Calculations on the (100) surface of TaMoC2 (Imm2) (5.9 Å film) with vdW-DF2 yield a work function φ of 4.02 eV.

With DFT-LDA, we obtain for the (101) surface of Mg-Ni compound Mg2Ni (#140) (7.9 Å film) a work function φ of 3.93 eV.

Calculations on the (11-20) surface of CoNiCu (P3m1) (3.7 Å film) with DFT (PBE) yield a work function φ of 3.98 eV.

Calculations on the (10-10) surface of Hf3Sb2S3 (P-62m) (12.5 Å film) with DFT (PBEsol) yield a work function φ of 4.41 eV.

Calculations on a substitutional phosphorus impurity at the sulfur site (site 1 of 3) in a sheet of HfZrS3Se (5.56% P) with DFT (PBE) (remark: doubtful: the k-mesh, or the interpolation on it, may be too coarse) yield a work function φ of 6.12 eV.

With DFT-LDA, we obtain for the (010) surface of palladium platinum cobalt oxide PdPt2Co3O6 (#12) (8.4 Å film) a work function φ of 4.69 eV.

With DFT-LDA, we obtain for a thin (10-10)-oriented layer of zinc (about 12 Å thick, with Ag for the outermost Zn) a work function φ of 5.16 eV.

With optB86b-vdW, we obtain for the (110) surface of B2 rhodium aluminide (#221) (8.5 Å film) a work function φ of 5.00 eV.

Calculations on the (100) surface of CeCo2Si2 (I4/mmm) (7.8 Å film) with r2SCAN+rVV10 yield a work function φ of 4.20 eV.

Calculations on the (110) surface of MoGeSi (#107) (4.6 Å film) with DFT (PBE) yield a work function φ of 4.23 eV.

With r2SCAN meta-GGA, we obtain for the (100) surface of HfSi4C5 (#82) (3.5 Å film) a work function φ of 4.45 eV.

Calculations on the (110) surface of L10 CoNi (5.1 Å film) with DFT (PBEsol) yield a work function φ of 4.91 eV.

With DFT (PBE), we obtain for the (010) surface of vanadium tantalum niobium carbide VTaNbC3 (#44) (8.8 Å film) a work function φ of 3.78 eV.

Calculations on the (100) surface of FeB-type TiSi (Pnma) (13.1 Å film) with r2SCAN+rVV10 yield a work function φ of 2.95 eV.

Calculations on a thin (010)-oriented layer of barium aluminum arsenide Ba2AlAs (about 8 Å thick (on the ordered crystal's own axes)) with DFT-LDA yield a work function φ of 1.96 eV.

Calculations on an isolated sheet of tantalum tungsten sulfide TaWS4 (#8) (1 layer) with rVV10 yield a work function φ of 5.89 eV.

With PBEsol+SOC, we obtain for a sheet of TiSe2 (under +3% of biaxial strain in its plane) a work function φ of 5.40 eV.

Calculations on the (100) surface of LaNi2Ge2 (I4/mmm) (4.2 Å film) with r2SCAN meta-GGA yield a work function φ of 3.88 eV.

Calculations on the (010) surface of platinum palladium germanide PtPdGe2 (#11) (7.3 Å film) with DFT-LDA yield a work function φ of 4.93 eV.

With DFT (PBE), we obtain for the (010) surface of palladium nickel silicide PdNiSi2 (#31) (10.7 Å film) a work function φ of 4.71 eV.

With revPBE, we obtain for the (100) surface of zirconium molybdenum telluride ZrMoTe8 (#89) (19.7 Å film) a work function φ of 4.64 eV.

With r2SCAN+D3(BJ), we obtain for the (110) surface of CsCl-type LiAg (Pm-3m) (11.1 Å film) a work function φ of 3.45 eV.

Calculations on a thin (110)-oriented layer of tungsten disilicide (about 11 Å thick, with Ta for the outermost W) with DFT (PBEsol) yield a work function φ of 3.87 eV.

Calculations on the (0001) surface of Sr3CrN3 (P63/m) (13.1 Å film) with r2SCAN meta-GGA (remark: doubtful) yield a work function φ of 2.45 eV.